DFT results

| Crystal | Space group | Case | Method | Remark | Result |
|---|---|---|---|---|---|
| LuLiS₂ | I4₁/amd, #141 | - | PET-MAD-S 1.6+D3(BJ) (machine-learned potential) | - | bulk modulus 61 GPa |
| GaNiRhZr | F4̄3m, #216 | - | PBEsol | - | elastic constant C44 47.86 GPa; Poisson's ratio (Hill average) 0.445 |
| Zn₄MgSe₅ | R3m, #160 | - | PBEsol | - | energy of formation -0.77 eV/atom |
| MnRuZn4 | P4/mmm | - | PBEsol | - | bulk modulus 130 GPa |
| Hg₂Cd₂PbSe₅ | I4̄m2, #119 | - | r2SCAN | - | hole mass (harmonic mean over directions) 0.221 m_e |
| Cd₂K₂F₄BrCl | I4mm, #107 | - | PBEsol | - | elastic constant C33 27.81 GPa; elastic constant C44 6.81 GPa; Poisson's ratio (Hill average) 0.362; longitudinal speed of sound in a polycrystal 3.406 km/s; transverse speed of sound in a polycrystal 1.585 km/s; elastic Debye temperature 190.1 K |
| In₄NAs₂Sb | I4̄, #82 | - | vdW-DF-cx | doubtful: it includes the strain energy of another functional's geometry | energy of formation -0.05 eV/atom |
| Cu₂SrO₃ | Cmmm, #65 | - | LDA | - | density of states within about 0.2 eV of the Fermi level 0.310 states/eV per atom |
| Si₅CGe₄ | I4̄m2, #119 | external pressure of 12 GPa | LDA+SOC | - | density of states within about 0.2 eV of the Fermi level 0.082 states/eV per atom |
| In₂AuSrGe | I4mm, #107 | +1% [110] uniaxial strain | HSE06 | - | lowest optical phonon at the zone centre (negative if imaginary) 55.43 cm⁻¹ |
| Ni₂RhSc₃ | P4/mmm, #123 | - | r2SCAN | - | phonon-limited resistivity at 300 K 9.2 μΩ cm |
| PdNb₆Ta | I4/mmm, #139 | - | PET-MAD-S 1.6 (machine-learned potential) | - | shear modulus (Hill average) 45.74 GPa; Young's modulus (Hill average) 124.0 GPa; elastic constant C11 215.3 GPa; elastic constant C12 102.6 GPa; elastic constant C13 114.1 GPa; elastic constant C33 194.8 GPa |
| AgK₅O₂S | P4/mmm, #123 | - | r2SCAN | - | energy of formation -1.16 eV/atom |
| ZrAuIn | Cmcm | - | optB88-vdW | - | density of states within about 0.2 eV of the Fermi level 0.454 states/eV per atom |
| RbSbO₂ | C2/c, #15 | - | revPBE0 | - | calculated smallest direct gap 3.994 eV |
| Ag₅Hf | P4/mmm, #123 | - | optB88-vdW | - | elastic constant C33 116.8 GPa; elastic constant C44 43.96 GPa; Poisson's ratio (Hill average) 0.378; longitudinal speed of sound in a polycrystal 3.447 km/s; transverse speed of sound in a polycrystal 1.527 km/s; elastic Debye temperature 193.1 K |
| Nb₂PdS₄Se₂ | C2/m, #12 | +1% [010] uniaxial strain | OFR2 | - | density of states within about 0.2 eV of the Fermi level 0.174 states/eV per atom |
| BaAg4La | F-43m | - | PBEsol | doubtful | electron-phonon coupling constant λ 2.829; electrons' mean free path at 300 K 1.045 nm |
| InYO₃ | Pnma, #62 | (010) plane strained biaxially by -1.6% | r2SCAN | - | lowest optical phonon at the zone centre (negative if imaginary) 71.54 cm⁻¹; mean electronic relative permittivity 4.191; long-wavelength refractive index (mean over directions) 2.047 |
| AlMo₂VN₄ | P3m1, #156 | - | r²SCAN+SOC | - | density of states within about 0.2 eV of the Fermi level 0.492 states/eV per atom |
| MoVN | Imma, #74 | - | HSEsol | - | density of states within about 0.2 eV of the Fermi level 0.277 states/eV per atom |
| Hf₃Se₂ | I4/mmm, #139 | - | rVV10 | - | density of states within about 0.2 eV of the Fermi level 0.333 states/eV per atom |
| Au₂RbCs₃P₂ | Pm, #6 | - | optB88-vdW | - | volume 33.3 Å³/atom |
| GaAs | P4₂/mnm, #136 | (001) plane strained biaxially by +1.2% | SCAN+rVV10 | - | energy relative to the unstrained cell 2.698 meV/atom; mean in-plane stress, positive in tension 1.494 GPa |
| Ni₃IrSc₂ | R3̄m, #166 | - | PBEsol | - | lowest optical phonon at the zone centre (negative if imaginary) 89.85 cm⁻¹ |
| AuTaO3 | R-3c | - | N12 | - | lowest optical phonon at the zone centre (negative if imaginary) -75.83 cm⁻¹ |
| Al5N2As3 | R3m | on the lattice of Ga5N2As3 | r²SCAN+SOC | - | calculated band gap 0.00 eV |
| Zn₃MgTe₄ | P3m1, #156 | - | BLYP | - | energy of formation -0.68 eV/atom |
| Ti₄Y₄Si₃Ge | I4mm, #107 | - | MACE-MPA-0 (machine-learned potential) | - | volume 20.4 Å³/atom |
| Zn₃Sc | Fm3̄m, #225 | - | BEEF-vdW | - | volume 16.5 Å³/atom |
| Mg4AsPN6 | Cm | - | r2SCAN | - | energy of formation -0.88 eV/atom |
| In₂CdGeO₆ | R3, #146 | - | DD-r²SCANH | - | calculated smallest direct gap 3.780 eV |